Within DFT-r2SCAN, K2InGaO4 (I-4, tetragonal) is found to have a formation energy of -1.87 eV/atom.

Ac6ReO12 (R-3) was studied in DFT-r2SCAN, where its formation energy equals -3.27 eV/atom.

Fr2NaAu2 (C2/c, monoclinic) was studied in DFT-r2SCAN, where its formation energy equals -0.25 eV/atom.

CaNiSb (I41md, tetragonal) was studied in DFT-r2SCAN, where its formation energy equals -0.70 eV/atom.

Ru2Ge3 (P-4c2, tetragonal) was studied in DFT-r2SCAN, where its formation energy equals -0.32 eV/atom.

Within DFT-r2SCAN, La4ZnSi3 (Pmm2) is found to have a formation energy of -0.69 eV/atom.

Within DFT-r2SCAN, Ni2RhPdSi2 (P4mm) is found to have a formation energy of -0.69 eV/atom.

Within DFT-r2SCAN, LaCrPuO6 (P-31c, trigonal) is found to have a formation energy of -2.93 eV/atom.